Computed values

transition-state theory on HSE06-D3(BJ)//r2SCAN+rVV10 run on a-HfO2 (6.7 OH/nm²) bearing O-MoOF3* from O-H* + MoOF4 → O-MoOF3* + HF, reaction MoOF3* + H2 → MoHOF2* + HF, 1.19 nm² supercell, gas pressure 10 Pa (remark: not checked against measurements; an unconfirmed saddle; one patch of a glass that a learned potential made; the precursor's own reaction is doubtful; with estimated vibrations) finished: k_B T² d ln k/dT for the reaction from the adsorbed state at 250 °C = 1.05 eV, log10 of the surface reaction rate constant relative to the adsorbed state, k in s⁻¹, T = 250 °C = 1.9, log k_b (base 10, backward reaction, s⁻¹) at 250 °C = 12.4, log10 of the reaction probability at 250 °C = -11.0
transition-state theory on optB88-vdW//r2SCAN+rVV10 run on O-terminated TiN(111) with 1 ML O on the sites of the next N layer and H on 1/3 of the O atoms, reaction O-H* + HfCl4 → O-HfCl3* + HCl at a full inhibitor layer of 3-hexyne (bound by hexyne + H* → C6H11*; 3.1 per nm²), less one molecule per cell,, 1.62 nm² supercell, gas pressure 10 Pa (remark: not checked against measurements; the top may be a constrained point on the way into the layer; with estimated vibrations) finished: k_B T² d ln k/dT for the reaction from the adsorbed state at 250 °C = 0.51 eV, log10 of the surface reaction rate constant relative to the adsorbed state, k in s⁻¹, T = 250 °C = 6.0, log k_b (base 10, backward reaction, s⁻¹) at 250 °C = 3.8, log10 of the reaction probability at 250 °C = -4.9
transition-state theory on r2SCAN+rVV10 run on amorphous SiO2 with 4.1 OH per nm², reaction O-H* + Ru(EtCp)(NC4H4) → O-Ru(EtCp)* + pyrrole (Ru(EtCp)(NC4H4) = (ethylcyclopentadienyl)(pyrrolyl)ruthenium) at a full inhibitor layer of (dimethylamino)trimethylsilane (bound by SiMe3(NMe2) + H* → SiC3H9* + C2H7N; 2.8 per nm²), less one molecule per cell,, 1.45 nm² cell, gas at 10 Pa (remark: not checked against measurements; from a constrained structure, not a true saddle; one patch of a glass that a learned potential made; the slab has a lower form; the top may be a constrained point on the way into the layer; with estimated vibrations) finished: k_B T² d ln k/dT for the reaction from the adsorbed state at 250 °C = 1.04 eV, lg(A/s⁻¹) for the forward reaction of the adsorbed reactant, T = 250 °C = 11.8, log10 of the surface reaction rate constant relative to the adsorbed state, k in s⁻¹, T = 250 °C = 1.8, log k_b (base 10, backward reaction, s⁻¹) at 250 °C = 6.9, log10 of the reaction probability at 250 °C = -11.0
transition-state theory on rev-vdW-DF2//r2SCAN+rVV10 run on clean ruthenium (0001) surface, reaction C8H20NSi* + H2O → SiMe2(nBu)(NMe2) + OH* at a full inhibitor layer of butyl(dimethylamino)dimethylsilane (bound by SiMe2(nBu)(NMe2) → SiC8H20N* + ½ H2; 1.9 per nm²), 1.57 nm² supercell, gas pressure 10 Pa (remark: r2SCAN+rVV10 missed its lab check on layers' densities and losses) finished: k_B T² d ln k/dT for the reaction from the adsorbed state at 250 °C = 0.79 eV, log10 of the surface reaction rate constant relative to the adsorbed state, k in s⁻¹, T = 250 °C = 5.2, log k_b (base 10, backward reaction, s⁻¹) at 250 °C = 6.3, k_B T² d ln k_des/dT for the gaseous product at 250 °C = 0.87 eV, common logarithm of k_des in s⁻¹ for the volatile product at 250 °C = 10.9, log10 of the reaction probability at 250 °C = -8.7
transition-state theory on r2SCAN+rVV10 run on bare TiSi2 (C54) (001), reaction Mo(PhEt)2 → C16H19Mo* + H* (by C-H scission; Mo(PhEt)2 = bis(ethylbenzene)molybdenum), 1.57 nm² supercell, gas pressure 10 Pa (remark: this method missed its lab check on sticking probabilities; a higher saddle may lie on the way; crowded by its periodic images; the adsorbed molecule has a nearly broken bond; the slab has a lower form) finished: k_B T² d ln k/dT for the reaction from the adsorbed state at 250 °C = 0.38 eV, lg(A/s⁻¹) for the forward reaction of the adsorbed reactant, T = 250 °C = 14.7, log10 of the surface reaction rate constant relative to the adsorbed state, k in s⁻¹, T = 250 °C = 11.0
transition-state theory on rev-vdW-DF2//r2SCAN+rVV10 run on bare Cu(111), reaction HfCl4 → HfCl3* + Cl* at a full inhibitor layer of 1,3-diisopropylimidazol-2-ylidene (bound by IiPr → IiPr*; 1.3 per nm²), 1.48 nm² cell, gas at 10 Pa (remark: not checked against measurements; from a constrained structure, not a true saddle; the top may be a constrained point on the way into the layer; with estimated vibrations) finished: k_B T² d ln k/dT for the reaction from the adsorbed state at 250 °C = 0.39 eV, log10 of the surface reaction rate constant relative to the adsorbed state, k in s⁻¹, T = 250 °C = 8.3, log k_b (base 10, backward reaction, s⁻¹) at 250 °C = 6.3, log10(r_fwd / s⁻¹) per site at 250 °C, reverse reaction neglected = -0.7
transition-state theory on rev-vdW-DF2//r2SCAN+rVV10 run on bare cubic TaN(100), distorted, reaction Hf(NMe2)4 → C8H23HfN4* + H* (by C-H scission, on the surface's metal atoms; Hf(NMe2)4 = tetrakis(dimethylamido)hafnium), 1.54 nm² cell, gas at 10 Pa (remark: this method missed its lab check on sticking probabilities; a structure isn't fully relaxed; includes a rearrangement of the surface; its electronic state is in doubt; the ideal slab's distortion is peculiar to this cell) finished: k_B T² d ln k/dT for the reaction from the adsorbed state at 250 °C = 0.46 eV, log10 of the surface reaction rate constant relative to the adsorbed state, k in s⁻¹, T = 250 °C = 6.9
transition-state theory on optB88-vdW//r2SCAN+rVV10 run on AlN(0001), with NH2 on three in four of the top Al atoms and NH3 on the rest, carrying the product of N-H* + Ru(acac)3 → N-Ru(acac)2* + Hacac, reaction Ru(acac)2* + H2 → RuH(acac)* + Hacac, 1.00 nm² supercell, gas pressure 10 Pa (remark: not checked against measurements; a lower path may exist; the polar slab has an unscreened field; the precursor's own reaction is doubtful) finished: k_B T² d ln k/dT for the reaction from the adsorbed state at 250 °C = 1.02 eV, log10 of the surface reaction rate constant relative to the adsorbed state, k in s⁻¹, T = 250 °C = 0.5, log10 of the reaction probability at 250 °C = -12.5
transition-state theory on optB88-vdW//r2SCAN+rVV10 run on Si3N4 (amorphous, 4.3 F and 4.3 NH per nm² of surface), reaction N-H* + Hf(NEtMe)4 → N-Hf(NEtMe)3* + HNEtMe (Hf(NEtMe)4 = tetrakis(ethylmethylamido)hafnium), 1.16 nm² supercell, gas pressure 10 Pa (remark: r2SCAN+rVV10 missed its lab check on sticking probabilities; crowded by its periodic images; its edge-sharing tetrahedra may be unusually reactive; one patch of a glass that a learned potential made; the slab has a lower form; with estimated vibrations) finished: k_B T² d ln k/dT for the reaction from the adsorbed state at 250 °C = 0.50 eV, log10 of the surface reaction rate constant relative to the adsorbed state, k in s⁻¹, T = 250 °C = 8.7, log k_b (base 10, backward reaction, s⁻¹) at 250 °C = 4.1, log10 of the reaction probability at 250 °C = -0.2
transition-state theory on optB88-vdW//r2SCAN+rVV10 run on amorphous Al2O3 with 7.2 OH per 100 Å² of surface, reaction [C8H17O3P]H* + MoO2Cl2 → [C8H17O3P]MoO2Cl* + HCl at a full inhibitor layer of octylphosphonic acid (bound by OctPO3H2 → OctPO3H2*; 4.5 per nm²), 1.11 nm² supercell, gas pressure 10 Pa (remark: not checked against measurements; from a constrained structure, not a true saddle; one patch of a glass that a learned potential made; the constraint may raise the top; the products lie above the transition state; the reference layer relaxed to a lower form; the slab has a lower form; with estimated vibrations) finished: k_B T² d ln k/dT for the reaction from the adsorbed state at 400 °C = 1.51 eV, log10 of the surface reaction rate constant relative to the adsorbed state, k in s⁻¹, T = 400 °C = 1.1, log10 of the reaction probability at 400 °C = -12.7
transition-state theory on optB88-vdW//r2SCAN+rVV10 run on Cl-passivated Si(100)-2×1 with each dimer atom bonded to one Cl, reaction SnCl4 → SnCl3* + Cl* (opening one of the surface's Si-Si bonds), 1.18 nm² supercell, gas pressure 10 Pa (remark: r2SCAN+rVV10 missed its lab check on sticking probabilities; an approximate top, which may be no true saddle; its electronic state is in doubt; with estimated vibrations) finished: k_B T² d ln k/dT for the reaction from the adsorbed state at 250 °C = 1.74 eV, log10 of the surface reaction rate constant relative to the adsorbed state, k in s⁻¹, T = 250 °C = -4.0, log k_b (base 10, backward reaction, s⁻¹) at 250 °C = 9.4, log10(r_fwd / s⁻¹) per site at 250 °C, reverse reaction neglected = -12.7
transition-state theory on r2SCAN+rVV10 run on bare W(110), reaction [C8H17O3P]H* + Hf(NMe2)4 → [C8H17O3P]Hf(NMe2)3* + HNMe2 (Hf(NMe2)4 = tetrakis(dimethylamido)hafnium) at a full inhibitor layer of octylphosphonic acid (bound by OctPO3H2 → PC8H18O3* + ½ H2; 5.4 per nm²), less one molecule per cell,, 1.48 nm² cell, gas at 10 Pa (remark: not checked against measurements; from a constrained structure, not a true saddle; the reference layer relaxed to a lower form; with estimated vibrations) finished: k_B T² d ln k/dT for the reaction from the adsorbed state at 250 °C = 5.46 eV, lg(A/s⁻¹) for the forward reaction of the adsorbed reactant, T = 250 °C = 8.5, log10 of the surface reaction rate constant relative to the adsorbed state, k in s⁻¹, T = 250 °C = -44.1, log10 of the reaction probability at 250 °C = -58.9